CaHo2Zn3 (103) surface (No. 123) / DFT-r2SCAN / surface energy per unit area: 1.07 J/m^2
Ba3Ga3TaSi2O14 (P321) / DFT-r2SCAN / highest principal lattice thermal conductivity (LTC) at 300 K from an r2SCAN phonon BTE calculation: 3.70 W/mK